compound, symmetry, system, method, remark, result, observed
Ti2ZrSnS8, P2/m, on the lattice of Hf2ZrSnS8, r²SCAN+rVV10, -, nearest-neighbor distance averaged over all atoms 2.484 Å; average distance from the Ti site to its 6 nearest neighbors 2.476 Å, -
monoclinic C₈H₃₂B₆CrO₂, "P2₁/c, monoclinic", P = 6 GPa, rVV10, not the ground state; without LO-TO splitting, highest optical phonon frequency at Γ 3118 cm^-1, -
tetragonal Cs₂TlCl₅, "I4mm, tetragonal", uniaxial [110] strain of +1.5%, LAK, -, effective mass of electrons 0.66 m_e, -
FeCo2In, P4/mmm, -, PBEsol, -, D_calc 9.351 g/cc; nearest-neighbor distance averaged over all atoms 2.555 Å; unit-cell parameter a 4.084 Å; lattice parameter c 3.072 Å; average distance from the In site to its 14 nearest neighbors 2.724 Å, -
Pb7SnS8, Fm-3m, -, PBEsol, -, mean atomic volume 25 Å^3/atom, -
Ag6ZnGa, P-6m2, -, r²SCAN+D3(BJ), "doubtful: the k-mesh, or the interpolation on it, may be too coarse", electronic DOS in a window of about ±0.2 eV centered on the Fermi energy 0.283 states/eV per atom, -
PbCd3SeTe3, Pmm2, -, PET-OMat-S (machine-learned potential), -, formation energy -0.4 eV per atom, -
Fe5Pt2, C2/m, -, PBEsol, -, D_calc 12.71 g/cc; nearest-neighbor distance averaged over all atoms 2.479 Å; unit-cell parameter a 9.244 Å; cell length b 2.815 Å; lattice parameter c 6.765 Å; lattice angle β of the conventional cell 96.55 degrees, -
tetragonal Ta₂MnNi, "P4/mmm, tetragonal", -, RPA@PBEsol, doubtful: it includes the strain energy of another functional's geometry, formation energy -0.1 eV per atom, -
rhombohedral GdAgS₂, "R3̄m, rhombohedral", -, r²SCAN, doubtful, directionally averaged hole effective mass (harmonic mean) 0.347 m_e, -
AlGaTe2, P4/nmm, -1% biaxial strain in the (001) plane, r²SCAN, -, E(ε) − E(0) 1.784 meV per atom; average in-plane stress (tensile positive) -1.332 GPa, -
2H-AgAlO₂, -, -, PBEsol, -, calculated band gap E_g 1.5 eV, "AgAlO2 (β, cristobalite type): band gap = 2.95 eV"
monoclinic Sn₄H₈N₂S₂, "C2/c, monoclinic", (001)-plane biaxial strain: -1%, DSH, -, calculated E_g^dir 3.645 eV, -
tetragonal Pd₆AuAg, "P4/mmm, tetragonal", -, r²SCAN+SOC, -, mean atomic volume 15 Å^3/atom, -
monoclinic LiPO₂, "P2₁/m, monoclinic", -, rev-vdW-DF2, -, formation energy -1.9 eV per atom, -
tetragonal Y₈AsP₃Sb₄, "I4/mmm, tetragonal", -, PBEsol, -, mean atomic volume 26 Å^3/atom, -
tetragonal CaRuFeGe₂, "I4̄m2, tetragonal", -, r²SCAN, doubtful, mean atomic volume 17 Å^3/atom, -
hexagonal U₂Co₃Si, "P6₃/mmc, hexagonal", -, HSE06, -, magnetic moment per atom 0.4 μB per atom, -
orthorhombic HfWTi₂Si₄, "Pmm2, orthorhombic", -, PBEsol, -, electronic DOS in a window of about ±0.2 eV centered on the Fermi energy 0.473 states/eV per atom, -
monoclinic Au₈Ag₃, "C2/m, monoclinic", (001)-plane biaxial strain: -1.5%, r²SCAN, -, electronic DOS in a window of about ±0.4 eV centered on the Fermi energy 0.253 states/eV per atom; E(ε) − E(0) 2.888 meV per atom; average in-plane stress (tensile positive) -1.640 GPa, -
monoclinic Co₂NiAg, "P2₁/m, monoclinic", -, PBEsol, -, longitudinal sound velocity v_l (polycrystalline) 5.375 km s⁻¹; polycrystalline transverse sound velocity 2.756 km s⁻¹; Debye temperature from elastic constants 400.7 K, -
Pt6InAl, P4/mmm, -, r²SCAN+SOC, -, mean atomic volume 15 Å^3/atom, -
tetragonal LiAg₂NbSe₄, "P4̄2m, tetragonal", -, WC, -, mean atomic volume 29 Å^3/atom, -
GeSeTe, Immm, -, r²SCAN+D3(BJ)-ATM, -, electronic DOS in a window of about ±0.2 eV centered on the Fermi energy 0.212 states/eV per atom, -
trigonal Hf₂SnV₂Se₁₀, "P3̄m1, trigonal", -, HSE06, doubtful: it includes the strain energy of another functional's geometry, formation energy -1.0 eV per atom, -
A15 Cr₃Rh, "Pm3̄n, cubic", (001)-plane biaxial strain: +0.5%, PBEsol, -, calculated band gap E_g 0.0 eV, "unstrained Cr3Rh (A15, Pm-3n): band gap = 0 eV (a metal, no gap)"
tetragonal Ti₂Fe₂In, "P4/mbm, tetragonal", -, PET-OMat-S (machine-learned potential), -, softest optical mode frequency at q = 0 (negative if unstable) 96.14 cm^-1, -
tetragonal Fe₃InCd₂, "P4/mmm, tetragonal", -, PBEsol, without LO-TO splitting, highest optical phonon frequency at Γ 229 cm^-1, -
trigonal BeMg₂Se₂Te, "P3m1, trigonal", -, HSE06, -, calculated E_g^dir 3.157 eV; directionally averaged hole effective mass (harmonic mean) 0.404 m_e, -
monoclinic AuSbS, "C2/m, monoclinic", -, rMGGAC, -, calculated band gap E_g 0.0 eV, -
TiCo2Al2, R3m, -3% uniaxial strain along [0001], PET-OMat-S (machine-learned potential), -, E(ε) − E(0) 6.935 meV per atom; uniaxial stress (tension positive) -5.511 GPa, -
C20H8N2S4, P21, at 6 GPa, r²SCAN+D3(BJ), -, directionally averaged hole effective mass (harmonic mean) 1.252 m_e, -